Relaxed structures from a DFT study of interstitial C near the interface of SiO2 on 4H-SiC(1-100)

They can include metastable forms and reference structures, such as a clean host or a free molecule. Learned potentials proposed many of the starting structures, and made any amorphous part.

A periodic cell (C81H4O69Si112, charge -1, net moment 1 μB), relaxed in HSE06:
266
Lattice="12.3112 0 0 0 10.0772 0 -0.1149 0.7693 25.09" pbc="T T T"
Si 4.53 5.305 0.183
C 1.465 7.205 0.231
C 4.597 7.209 0.199
H 3.031 10.057 0.198
Si 1.463 5.317 0.316
C 10.686 7.053 0.338
Si 10.71 5.163 0.366
C 7.64 7.285 0.512
C 6.08 4.589 0.987
Si 6.075 2.708 1.135
Si 3.012 2.82 1.139
C 9.12 4.557 1.105
Si 3.038 7.786 1.136
Si 9.181 2.722 1.233
Si 12.28 2.678 1.169
C 12.286 4.566 1.179
C 3.019 4.708 1.188
Si 6.099 7.814 1.206
Si 9.181 7.839 1.216
Si 12.24 7.777 1.166
C 3.028 9.656 1.221
C 6.118 9.701 1.246
C 9.209 9.724 1.25
C 12.222 9.659 1.215
C 1.513 2.113 2.039
C 4.525 2.142 2.025
Si 1.484 0.218 2.053
Si 4.563 0.248 2.061
Si 7.649 0.226 2.12
Si 10.725 0.234 2.13
C 7.619 2.117 2.072
C 10.744 2.121 2.095
Si 6.111 5.257 2.834
Si 12.264 5.228 2.947
Si 3.032 5.28 2.95
Si 9.149 5.258 2.872
C 12.264 7.128 2.939
C 3.029 7.167 2.934
C 6.081 7.149 2.966
C 9.208 7.151 2.974
Si 1.497 2.735 3.819
Si 4.555 2.745 3.802
Si 7.638 2.742 3.82
Si 10.73 2.744 3.84
C 1.496 4.623 3.845
C 4.579 4.63 3.796
C 7.63 4.629 3.789
C 10.704 4.627 3.81
Si 1.489 7.772 3.823
Si 4.562 7.78 3.835
Si 7.647 7.761 3.825
Si 10.734 7.76 3.848
C 1.483 9.662 3.837
C 4.566 9.671 3.84
C 7.655 9.652 3.874
C 10.732 9.651 3.879
Si 3.027 0.213 4.714
Si 6.108 0.214 4.716
Si 9.193 0.209 4.741
Si 12.268 0.213 4.734
C 3.026 2.108 4.707
C 6.099 2.109 4.691
C 9.187 2.108 4.718
C 12.269 2.11 4.719
Si 1.492 5.248 5.613
Si 4.578 5.251 5.573
Si 7.647 5.252 5.569
Si 10.722 5.251 5.585
C 1.495 7.143 5.613
C 4.567 7.146 5.612
C 7.659 7.141 5.606
C 10.741 7.139 5.624
Si 3.028 2.726 6.47
Si 6.113 2.725 6.451
Si 9.197 2.727 6.484
Si 12.264 2.729 6.483
C 3.041 4.615 6.492
C 6.11 4.613 6.458
C 9.192 4.616 6.475
C 12.255 4.617 6.496
Si 3.036 7.761 6.497
Si 6.12 7.764 6.476
Si 9.199 7.763 6.492
Si 12.269 7.761 6.507
C 3.029 9.651 6.494
C 6.118 9.652 6.49
C 9.204 9.652 6.513
C 12.271 9.65 6.51
C 4.577 2.095 7.323
C 7.652 2.097 7.349
C 1.483 2.097 7.36
C 10.738 2.105 7.395
Si 1.493 10.28 7.382
Si 4.576 10.277 7.354
Si 7.661 10.28 7.369
Si 10.741 10.284 7.398
Si 6.116 5.238 8.222
Si 9.202 5.242 8.25
C 6.137 7.13 8.246
Si 3.046 5.236 8.274
Si 12.253 5.239 8.274
C 3.048 7.13 8.282
C 9.207 7.135 8.27
C 12.269 7.132 8.293
Si 1.479 2.708 9.121
Si 4.586 2.715 9.07
Si 7.657 2.718 9.11
C 1.483 4.598 9.143
C 7.65 4.605 9.086
Si 4.615 7.742 9.138
Si 7.67 7.758 9.144
C 4.589 9.626 9.123
C 7.676 9.643 9.143
Si 10.745 2.723 9.177
C 4.603 4.604 9.158
C 10.72 4.615 9.204
Si 1.505 7.753 9.158
Si 10.726 7.758 9.18
C 1.494 9.639 9.162
C 10.753 9.648 9.18
C 3.046 2.053 9.904
C 6.103 2.076 9.946
C 9.19 2.086 10.012
Si 3.055 10.234 10.005
Si 6.125 10.27 9.985
Si 9.213 10.282 10.041
C -0.021 2.104 10.105
Si -0.027 10.277 10.088
Si 7.649 5.238 10.828
Si 1.482 5.239 10.905
C 1.516 7.129 10.936
C 4.667 7.116 10.923
C 7.681 7.137 10.927
Si 4.649 5.222 10.964
Si 10.716 5.26 11.005
C 10.712 7.154 10.985
Si 3.033 2.7 11.597
Si 6.068 2.674 11.694
C 3.035 4.588 11.729
Si 9.208 2.684 11.779
C 6.21 4.547 11.837
C 9.121 4.563 11.768
Si 3.113 7.697 11.765
Si -0.033 7.761 11.807
Si 6.177 7.805 11.82
C 3.076 9.57 11.788
C 6.14 9.679 11.753
C 9.224 9.698 11.834
Si -0.015 2.75 11.915
C -0.044 4.646 11.909
Si 9.177 7.821 11.856
C -0.014 9.626 11.891
C 1.615 2.05 12.648
C 4.514 2.092 12.572
C 7.603 2.115 12.622
Si 4.595 10.28 12.637
C 10.734 2.086 12.708
Si 1.579 10.219 12.696
Si 7.65 10.325 12.666
Si 10.766 10.29 12.792
O 8.699 4.936 13.122
O 3.293 6.923 13.216
O 12.224 7.091 13.303
Si 2.997 5.333 13.429
O 6.393 7.497 13.446
Si 7.159 4.438 13.489
O 8.984 7.557 13.484
Si 0.091 5.496 13.588
H 10.665 2.48 13.73
O 2.123 2.532 13.926
O 7.315 2.83 13.857
H 4.639 9.833 14.043
Si 3.764 2.776 14.104
O 1.572 5.254 14.168
O 1.775 9.714 14.23
O 7.617 9.707 14.179
O 4.003 4.398 14.307
Si 7.672 8.078 14.316
O 10.845 9.824 14.367
O 11.418 5.035 14.776
O 6.643 5.109 14.823
O 4.205 2.058 15.455
O 2.839 7.699 15.741
Si 1.814 8.964 15.662
O 7.697 7.758 15.899
O 0.287 8.483 15.924
Si 11.228 9.355 15.876
Si 11.404 4.597 16.329
O 11.114 3.006 16.385
Si 6.15 5.114 16.354
O 5.129 6.366 16.449
O 10.018 8.568 16.565
O 11.544 0.533 16.825
Si 4.048 7.489 16.817
O 2.334 10.027 16.783
Si 4.246 2.792 16.895
O 5.537 3.731 16.92
O 4.691 8.988 17.043
O 3.02 3.821 17.097
O 0.507 4.851 17.11
O 10.188 5.342 17.051
O 7.486 5.185 17.203
Si 8.578 8.224 17.215
Si 11.775 1.97 17.437
O 1.02 2.349 17.654
Si 3.669 10.091 17.718
Si 1.59 3.858 17.822
O 4.241 1.521 17.899
Si 8.861 5.399 17.968
O 7.863 9.479 17.98
O 3.357 7.076 18.223
O 8.758 7.007 18.304
O 11.138 2.146 18.898
O 8.956 4.187 19.048
O 3.351 9.534 19.205
O 1.853 4.248 19.36
O 9.774 9.708 19.548
Si 8.171 10.028 19.505
Si 3.562 7.957 19.572
O 7.984 1.603 19.711
O 5.074 7.712 20.048
O 12.147 8.244 20.047
Si 8.611 3.075 20.219
Si 11.359 2.129 20.504
O 7.254 9.127 20.538
Si 10.977 9.28 20.545
O 2.408 7.514 20.586
Si 1.257 4.337 20.862
O 9.945 2.672 21.049
O 0.21 3.116 21.024
O 0.519 5.781 20.985
Si 0.854 7.371 20.995
O 11.683 10.686 20.965
Si 6.262 7.931 21.137
O 7.745 3.969 21.254
O 6.944 6.471 21.35
O 10.169 8.505 21.664
O 2.458 4.146 21.957
Si 7.835 5.341 22.144
O 9.321 6.076 22.267
O 0.686 7.964 22.48
O 5.444 8.295 22.48
Si 9.579 7.601 22.816
O 8.107 8.164 23.237
O 2.956 9 23.165
Si 2.739 4.537 23.507
O 7.409 4.867 23.634
Si 1.414 8.816 23.638
Si 4.505 8.901 23.633
O 0.75 10.317 23.701
O 5.019 10.45 23.75
O 4.07 5.466 23.756
O 10.48 0.829 23.916
O 7.651 0.872 23.943
O 1.442 5.44 23.905
O 10.623 8.019 24
H 10.699 5.483 24.059
C 7.616 7.461 24.328
Si 11.965 1.044 24.588
Si 6.17 1.089 24.62
O 2.85 3.296 24.583
Si 9.075 1.205 24.657
O 5.917 2.691 24.778
O 12.193 2.664 24.785
O 9.117 2.822 24.837
Si 7.506 5.816 25.022

A periodic cell (C81H4O69Si112, charge -2), relaxed in HSE06:
266
Lattice="12.3112 0 0 0 10.0772 0 -0.1149 0.7693 25.09" pbc="T T T"
Si 4.497 5.302 0.189
C 1.454 7.211 0.24
C 4.574 7.199 0.221
H 3.03 10.045 0.196
Si 10.666 5.24 0.308
Si 1.439 5.324 0.308
C 10.655 7.137 0.314
C 7.694 7.402 0.39
C 6.047 4.578 1.006
Si 6.055 2.693 1.149
Si 3 2.819 1.142
C 9.097 4.547 1.079
Si 3.022 7.784 1.139
Si 12.222 7.799 1.141
Si 9.178 2.727 1.239
Si 12.268 2.712 1.159
C 12.245 4.597 1.158
C 2.994 4.706 1.196
Si 6.1 7.779 1.176
Si 9.206 7.925 1.199
C 3.022 9.656 1.223
C 6.133 9.672 1.24
C 12.22 9.683 1.211
C 9.221 9.788 1.256
Si 1.476 0.23 2.045
C 1.499 2.127 2.042
C 4.513 2.127 2.034
Si 4.565 0.231 2.052
Si 7.649 0.234 2.117
Si 10.737 0.264 2.13
C 7.607 2.122 2.08
C 10.745 2.142 2.097
Si 6.095 5.245 2.84
Si 9.13 5.262 2.843
Si 12.242 5.242 2.925
Si 3.013 5.282 2.949
C 12.245 7.142 2.926
C 3.014 7.168 2.94
C 9.172 7.164 2.943
C 6.081 7.136 2.954
Si 1.484 2.742 3.815
Si 4.543 2.741 3.804
Si 7.629 2.744 3.823
Si 10.721 2.757 3.836
C 1.474 4.63 3.841
C 4.562 4.627 3.799
C 7.621 4.63 3.787
C 10.685 4.64 3.798
Si 1.472 7.778 3.814
Si 4.555 7.775 3.823
Si 7.634 7.763 3.82
Si 10.714 7.766 3.824
C 1.475 9.668 3.833
C 4.562 9.667 3.837
C 7.648 9.655 3.873
C 10.724 9.658 3.875
Si 3.019 0.212 4.707
Si 6.101 0.214 4.713
Si 9.187 0.214 4.736
Si 12.26 0.217 4.73
C 3.014 2.109 4.708
C 6.09 2.109 4.694
C 9.18 2.113 4.718
C 12.258 2.116 4.719
Si 1.479 5.253 5.605
Si 4.567 5.25 5.572
Si 7.639 5.254 5.565
Si 10.709 5.257 5.573
C 1.484 7.147 5.609
C 4.561 7.145 5.606
C 7.65 7.143 5.603
C 10.726 7.146 5.609
Si 3.019 2.727 6.468
Si 6.105 2.726 6.451
Si 9.19 2.729 6.482
Si 12.256 2.732 6.48
C 3.029 4.617 6.49
C 6.102 4.614 6.457
C 9.184 4.618 6.473
C 12.242 4.621 6.491
Si 3.028 7.762 6.49
Si 6.112 7.764 6.473
Si 9.191 7.766 6.485
Si 12.259 7.765 6.497
C 3.023 9.652 6.49
C 6.112 9.653 6.488
C 9.199 9.655 6.511
C 12.265 9.653 6.507
C 4.568 2.096 7.323
C 7.646 2.098 7.348
C 1.476 2.099 7.361
C 10.732 2.107 7.395
Si 1.488 10.281 7.378
Si 4.57 10.277 7.351
Si 7.656 10.282 7.366
Si 10.737 10.286 7.396
Si 6.111 5.239 8.219
Si 9.197 5.243 8.247
C 6.133 7.13 8.243
Si 3.039 5.237 8.271
Si 12.247 5.241 8.269
C 3.043 7.131 8.278
C 9.203 7.136 8.264
C 12.263 7.133 8.286
Si 1.475 2.708 9.123
Si 4.58 2.716 9.07
Si 7.653 2.719 9.109
C 1.476 4.599 9.141
C 7.646 4.606 9.084
Si 4.611 7.742 9.136
Si 7.667 7.759 9.139
C 4.587 9.627 9.119
C 7.674 9.645 9.139
Si 10.742 2.723 9.177
C 4.598 4.604 9.156
C 10.716 4.615 9.202
Si 1.5 7.752 9.155
Si 10.724 7.759 9.175
C 1.493 9.639 9.158
C 10.753 9.649 9.178
C 3.042 2.055 9.906
C 6.1 2.077 9.944
C 9.187 2.087 10.009
Si 3.053 10.235 10.004
Si 6.123 10.271 9.982
Si 9.212 10.282 10.038
C -0.023 2.102 10.107
Si -0.024 10.274 10.09
Si 7.648 5.238 10.827
Si 1.48 5.237 10.906
C 1.515 7.128 10.933
C 4.666 7.116 10.921
C 7.681 7.137 10.918
Si 4.647 5.222 10.964
Si 10.716 5.258 11.005
C 10.713 7.153 10.978
Si 3.033 2.699 11.604
Si 6.067 2.675 11.694
C 3.034 4.589 11.728
C 6.143 9.679 11.746
Si 9.209 2.682 11.778
C 6.21 4.548 11.836
C 9.12 4.562 11.766
Si 3.113 7.699 11.764
Si -0.034 7.756 11.81
Si 6.18 7.805 11.817
Si 9.179 7.822 11.846
C 3.081 9.57 11.783
C 9.229 9.698 11.826
Si -0.013 2.745 11.92
C -0.044 4.641 11.909
C -0.003 9.622 11.892
C 4.516 2.093 12.573
C 7.604 2.114 12.616
Si 4.599 10.28 12.636
C 1.619 2.044 12.66
C 10.734 2.081 12.707
Si 1.593 10.209 12.714
Si 7.655 10.323 12.659
Si 10.776 10.283 12.79
O 8.699 4.932 13.119
O 3.29 6.929 13.216
O 12.21 7.077 13.302
Si 3 5.338 13.432
O 6.403 7.496 13.438
Si 7.159 4.439 13.496
O 8.99 7.553 13.467
Si 0.087 5.483 13.598
H 10.664 2.472 13.73
O 2.131 2.535 13.932
O 7.315 2.827 13.851
H 4.65 9.829 14.04
Si 3.774 2.779 14.116
O 1.575 5.258 14.163
O 1.835 9.691 14.236
O 7.626 9.703 14.167
O 4.009 4.403 14.299
Si 7.684 8.074 14.313
O 10.882 9.804 14.35
O 11.431 4.992 14.783
O 6.643 5.108 14.825
O 4.236 2.07 15.459
Si 1.885 8.957 15.693
O 2.901 7.687 15.807
O 7.734 7.753 15.884
O 0.35 8.478 15.912
Si 11.28 9.329 15.862
O 11.101 3.003 16.448
Si 11.423 4.586 16.356
Si 6.195 5.119 16.379
O 5.191 6.378 16.48
O 10.088 8.493 16.508
O 11.561 0.526 16.788
O 2.391 10.034 16.796
Si 4.279 2.793 16.912
O 5.566 3.738 16.928
Si 4.115 7.496 16.9
O 3.044 3.814 17.099
O 0.543 4.837 17.101
O 10.235 5.379 17.062
O 4.745 9.006 17.07
O 7.56 5.154 17.178
Si 8.638 8.239 17.189
Si 11.792 1.939 17.46
O 1.039 2.333 17.623
Si 1.612 3.835 17.823
Si 3.714 10.087 17.767
O 4.277 1.528 17.912
O 8.008 9.563 17.867
Si 8.905 5.426 17.986
O 8.771 7.033 18.286
O 3.479 7.086 18.318
O 11.198 2.046 18.936
O 9.024 4.241 19.081
O 3.381 9.541 19.24
O 1.86 4.201 19.365
Si 8.192 10.061 19.446
O 8.063 1.652 19.599
O 9.768 9.66 19.629
Si 3.681 7.979 19.692
O 12.148 8.236 20.092
Si 8.651 3.078 20.203
O 5.154 7.807 20.207
O 7.126 9.253 20.321
Si 11.373 2.054 20.553
O 2.426 7.536 20.613
Si 10.919 9.186 20.676
Si 1.259 4.303 20.867
O 0.237 3.059 21.039
O 0.557 5.758 20.986
Si 0.872 7.363 21.008
O 9.976 2.674 21.05
O 11.631 10.626 21.075
O 7.735 3.886 21.252
O 6.81 6.326 21.254
Si 6.495 7.984 21.335
O 10.208 8.32 21.763
O 2.461 4.11 21.969
Si 7.746 5.302 22.087
O 9.171 6.056 22.337
O 7.792 8.311 22.422
O 0.701 7.917 22.518
O 5.365 8.178 22.56
Si 9.204 7.651 22.931
O 2.931 9.055 23.216
Si 2.73 4.521 23.508
O 7.24 4.809 23.586
Si 1.393 8.822 23.641
Si 4.484 8.885 23.638
O 0.733 10.326 23.707
O 4.055 5.448 23.776
O 5.018 10.437 23.757
O 7.657 0.876 23.948
O 10.479 0.916 23.906
O 1.434 5.422 23.914
H 10.699 5.589 23.999
O 10.436 8.247 24.026
C 7.952 7.307 24.499
Si 6.171 1.072 24.611
Si 11.96 1.073 24.578
Si 9.074 1.244 24.645
O 2.843 3.284 24.595
O -0.111 2.692 24.786
O 5.903 2.671 24.801
O 9.085 2.86 24.835
Si 7.437 5.661 24.966
